Within r²SCAN, an additional molybdenum atom in the amorphous Hf2Si2O5N2 matrix (charge state +3, averaged over the lowest-energy site in each cell) (remark: a learned potential made the glass) is found to have a Bader charge on the Mo atom of 1.83 e and a net magnetic moment (spin) of 3 μ_B. Within RPBE on r2SCAN+rVV10 geometries, one niobium atom on an unsupported 1T-TiS2 monolayer with two sulfur vacancies, one on each side, at the closest possible distance (remark: the same calculation in r2SCAN+rVV10 missed its lab check; includes a lasting relaxation of the sheet; the empty opening is metastable) is found to have an adsorption energy at the most stable site, relative to the isolated atom (positive = bound) of 5.65 eV, a penetration transition-state energy vs. free atom of -4.51 eV, a lowest-energy-site energy with respect to an adatom on the pristine monolayer of -0.22 eV and an energy difference between the penetration transition state and an adatom on the pristine sheet, positive if the transition state is higher of 0.92 eV. Within r²SCAN, aluminum-site boron (B_Al) in YAG garnet (at the 24d position, 4 × O at ⟨d⟩ = 1.77 Å) is found to have an off-center displacement of B (charge state +1) of 0.56 Å. Within r2SCAN on r2SCAN+rVV10 geometries, the adsorbed product of the step O-H* + ZrCp(NMe2)3 → O-Zr(C5H5)(NMe2)2* + HNMe2 on amorphous HfO2 with 6.7 OH per nm² (coverage 0.84 per nm²) (remark: one small patch, and a learned potential made the glass; the product may have lower forms) is found to have a ΔVL on adsorption with respect to the adsorbate-free substrate of 0.04 eV. Within HSE06 on r2SCAN geometries, wurtzite CdSe (P63mc) with I on 2.78% of the Se sites (4.9×10²⁰ cm⁻³) (periodic array of neutral dopants, at the undoped r2SCAN+rVV10 lattice, no spin-orbit coupling) (remark: not checked against measurements) is found to have a free-electron density normalized to the dopant density (n/N_dop) of 1 and a calculated energy gap of the pure host crystal of 1.556 eV. Within RPBE//r2SCAN+rVV10, the reaction Sb(CH3)3(g) → Sb(CH3)2* + CH3* (dissociative adsorption) at the two atoms of one dimer (bare As and bare As) on clean GaAs(001)-c(4×4)β surface (the block's central dimer, A_cell = 1.28 nm²) (remark: not checked against measurements; one fragment hasn't reached its own site; other bonds change too) is found to have a reaction energy ΔE, separated reactants → product of 1.45 eV. Within r2SCAN + Kubo-Greenwood on PBEsol geometries, randomly placed F atoms on Cu sites in copper (Fm-3m) (concentration of 12.0 per 100 host sites, no thermal vibrations, isotropic average) (remark: the lattice partly rebuilt itself on relaxing) is found to have a ρ0 of 68.3 μΩ cm and a ratio of residual resistivity ρ0 to defect content of 5.7 μΩ cm per % of sites. Within rev-vdW-DF2, the reaction Ru(cymene)(chd)* + O* → Ru(chd)* + cyclo[C(CH(CH3)2)CHCHC(CH3)(O)CHCH]* on Ru(10-15) precovered with 5.9 O per nm² (1.69 nm² cell, chd: 1,3-cyclohexadiene, cymene: p-cymene) (remark: this method missed its lab check on clean surfaces' barriers; the layer rearranges into a higher form than its reference, and a lower one may exist; an adsorbate's ring lies on the surface, and has nearly left its metal; an adsorbed state may be short-lived; it may split as it lands; the search may have missed a lower arrangement of the layer; an earlier saddle may be higher) is found to have an activation energy relative to the separately adsorbed reactants of 2.08 eV.